- Fe₃Ga₂Si₄ (space group No. 63): r2SCAN density of states within about 0.4 eV of the Fermi level 0.312 states/eV per atom
- La₂Pt₈P (space group No. 38), uniaxial strain ∥ [100]: +1.6%: PBEsol density of states within about 0.4 eV of the Fermi level 0.461 states/eV per atom, energy relative to the unstrained cell 3.050 meV/atom, uniaxial stress, positive in tension 3.368 GPa
- Sc₅TiRu₈In₂ (space group No. 10): HSE06 density of states within about 0.4 eV of the Fermi level 0.466 states/eV per atom
- Hf₂TaWNi₂Si₆ (space group No. 8): HSE06 (remark: doubtful: the average over energy may be far from the value at the Fermi level itself, and can even change the other way) density of states within about 0.4 eV of the Fermi level 0.314 states/eV per atom
- Ta₆Al₇ (space group No. 166), uniaxial strain ∥ [11-20]: -1%: PBEsol density of states within about 0.4 eV of the Fermi level 0.583 states/eV per atom, energy relative to the unstrained cell 1.340 meV/atom, uniaxial stress, positive in tension -2.712 GPa
- Pt₅Cu₇ (space group No. 65), keeping the Ni₅Cu₇ lattice: r2SCAN density of states within about 0.4 eV of the Fermi level 0.502 states/eV per atom, shear modulus (Hill average) 104.0 GPa, Young's modulus (Hill average) 291.6 GPa, Poisson's ratio (Hill average) 0.402, longitudinal speed of sound in a polycrystal 5.958 km/s, transverse speed of sound in a polycrystal 2.411 km/s
- Sc₄ZrS (space group No. 15): r2SCAN density of states within about 0.4 eV of the Fermi level 0.960 states/eV per atom
- CrCo (space group No. 221): PBEsol+SOC (remark: doubtful) density of states within about 0.4 eV of the Fermi level 0.983 states/eV per atom, largest spin moment on one atom 1.621 μB, largest orbital moment on one atom, in size 0.039 μB
- CoC₄N₂H₄Br₂ (space group No. 65), keeping the CoC₄N₂H₄Cl₂ lattice: rVV10 density of states within about 0.4 eV of the Fermi level 0.115 states/eV per atom, spin polarisation near the Fermi level 62.89 %, largest spin moment on one atom 0.836 μB
- Cr₃NbZr₂N₆ (space group No. 156), keeping the Cr₃NbTi₂N₆ lattice: r2SCAN density of states within about 0.4 eV of the Fermi level 0.438 states/eV per atom, spin polarisation near the Fermi level -14.29 %, largest spin moment on one atom 2.161 μB
- Y₄AsSb₂Se (space group No. 65): PBEsol density of states within about 0.4 eV of the Fermi level 0.266 states/eV per atom, energy relative to the P2/m order 19.83 meV/atom
- TaPt₃Se₈ (space group No. 12), at a pressure of 2 GPa: HSE06+D3(BJ) density of states within about 0.4 eV of the Fermi level 0.238 states/eV per atom